DFT results

With DFT (r2SCAN), we obtain for hexagonal silver gold iodide AgAuI₂ (P6₃/mmc) an electron effective mass of 0.26 mₑ.
With DFT-PBEsol, we obtain for orthorhombic B₄PAsSb₂ (Amm2) an electron effective mass of 0.31 mₑ.
With DFT (r2SCAN), we obtain for RbCdSb (P63/mmc) an electron effective mass of 0.04 mₑ.
With DFT-PBEsol, we obtain for rhombohedral ZnCd₃C₄N₈ (R3̄m) an electron effective mass of 0.73 mₑ.
Calculations on rhombohedral rubidium rhodium selenide RbRhSe₂ (R3̄m) with mBJ yield an electron effective mass of 0.43 mₑ.
Calculations on tetragonal SnBiO₂I (I4mm) with rev-vdW-DF2 yield an electron effective mass of 0.25 mₑ.
Calculations on rhombohedral Sr₂AsCl (R3̄m) with AM05 (remark: doubtful) yield an electron effective mass of 0.43 mₑ.
With hybrid DFT (HSE06), we obtain for monoclinic Sr₄Sn₂TeSe₅ (C2/m) an electron effective mass of 0.27 mₑ.
Calculations on rhombohedral zinc rhenium oxide ZnReO₃ (R3̄) with GAM yield an electron effective mass of 2.16 mₑ.
Calculations on trigonal MgZn₅S₄Se₂ (P3m1) with PBEsol+D3(BJ) yield an electron effective mass of 0.17 mₑ.
With DFT (r2SCAN), we obtain for hexagonal cesium sodium telluride CsNaTe (P6̄m2) an electron effective mass of 0.27 mₑ.
With DFT-PBEsol, we obtain for tetragonal Ag₂CuPS₄ (I4̄) an electron effective mass of 0.19 mₑ.